Simulation summary

LaTiIr2Zn (space group No. 119), 193Ir Mössbauer spectrum by r²SCAN => Ir quadrupole splitting -3.75 mm/s, iridium electric field gradient (V_zz) -23.1 ×10²¹ V/m², EFG asymmetry parameter η at the Ir site 0.57
SnO2 glass, point defect Mn_Sn, site-to-site average by HSE (remark: this method missed its lab check; a learned potential made the glass; only 2 of 6 sites gave a value) => E_vert(0→+1) referenced to the valence band maximum -0.10 eV, vertical CTL (0 → +1) depth from the CBM 2.38 eV
BaAuGa2 (space group No. 166), 197Au Mössbauer spectrum by r²SCAN => Au quadrupole splitting 2.14 mm/s, gold electric field gradient (V_zz) 20.2 ×10²¹ V/m², EFG asymmetry parameter η at the Au site 0.00
La4AuGaN (space group No. 63), 197Au Mössbauer spectrum by r²SCAN => Au quadrupole splitting 4.28 mm/s, gold electric field gradient (V_zz) 40.3 ×10²¹ V/m², EFG asymmetry parameter η at the Au site 0.02
Mg2Mo3O8 (space group P63mc), Re on Mo's site, in the growth that favours it most by r2SCAN with HSE06 band edges (remark: further charges may be stable) => defect formation energy at the valence band maximum (q = +1) -1.55 eV, defect formation energy at the valence band maximum (q = 0) 0.14 eV
SC16 GaAs by HSE06 + SOC => intrinsic electron or hole concentration at room temperature 5.3e+17 cm^-3, intrinsic electron or hole concentration at 600 K 2.2e+18 cm^-3, intrinsic electron or hole concentration at 900 K 5.7e+18 cm^-3
rock-salt YS by rVV10 => incompressibility 94 GPa [observed: bulk modulus 96.95 GPa]
TlAuBr2Cl2 (space group No. 15), 197Au Mössbauer spectrum by r2SCAN+rVV10 => Au quadrupole splitting -0.62 mm/s, gold electric field gradient (V_zz) -5.60 ×10²¹ V/m², EFG asymmetry parameter η at the Au site 0.50
VRh2Pt3 (space group No. 70) by r2SCAN + SOC => local orbital moment on Rh for spin quantisation along the a axis 0.019 Bohr magnetons, μ_orb of V (spins ∥ b) 0.039 Bohr magnetons, μ_orb of Rh (spins ∥ b) 0.004 Bohr magnetons
Ba6PtCu (space group No. 148) by r²SCAN => theoretical fundamental gap including spin–orbit effects 0.00 eV
VOIBr2 (space group No. 2) by HSE => theoretical minimum direct band gap 1.23 eV, theoretical fundamental gap including spin–orbit effects 1.21 eV, theoretical lowest direct energy gap with spin–orbit effects 1.23 eV
LiCe5S8 (space group No. 82) by r²SCAN => average Bader charge of Li 0.92 e, average Bader charge of Ce 1.87 e, average Bader charge of S -1.28 e
La3Ir3Sb4 (space group I-43d) by r²SCAN => magnitude of e²qQ/h at the Ir site 117 MHz, highest Ir NQR frequency 58.7 MHz
CaPtCuGa2 (space group No. 129) by r²SCAN => platinum electric field gradient (V_zz) -4.09 ×10²¹ V/m², EFG asymmetry parameter η at the Pt site 0.00
NaSr2CeF8 (space group No. 119) by HSE => theoretical minimum direct band gap 4.78 eV
Rh2AuBi2 (space group No. 127) by r²SCAN => EFG asymmetry parameter η at the Rh site 0.56, gold electric field gradient (V_zz) 19.6 ×10²¹ V/m², EFG asymmetry parameter η at the Au site 0.00, magnitude of e²qQ/h at the Au site 260 MHz, highest Au NQR frequency 130 MHz
TlSbP2S6 (space group No. 4) by r2SCAN + SOC => intrinsic electron or hole concentration at 900 K 9.8e+14 cm^-3
GdYAg2O4 (space group No. 164) by r2SCAN + SOC => μ_orb of Gd (spins ∥ [−0.06 −0.13 1]) 0.019 Bohr magnetons, local orbital moment on Gd for spin quantisation along the a axis 0.016 Bohr magnetons
TiV (space group No. 129) by r2SCAN + SOC => magnetic anisotropy constant K 0.047 MJ/m³, anisotropy energy E_ani 0.0094 meV per magnetic atom
Ba4PtCu3 (space group No. 25) by r²SCAN => platinum electric field gradient (V_zz) 17.5 ×10²¹ V/m², EFG asymmetry parameter η at the Pt site 0.76
LaAuTe2 (space group Pm) by r2SCAN+rVV10 => magnitude of e²qQ/h at the Au site 670 MHz, highest Au NQR frequency 336 MHz
Mg5MnO6 (space group No. 12) by r2SCAN + SOC => μ_orb of Mn (spins ∥ b) 0.003 Bohr magnetons, μ_orb of Mn (spins ∥ [1 0 0.03]) 0.003 Bohr magnetons
F-43m InSb(110) on Pm-3m TlBr(110) by r2SCAN+rVV10 with HSE06 band edges (remark: this method missed its lab check) => CBO (InSb − TlBr) -0.01 eV
Cs2HgPb (space group No. 63) by r²SCAN => mercury electric field gradient (V_zz) -54.8 ×10²¹ V/m², EFG asymmetry parameter η at the Hg site 0.43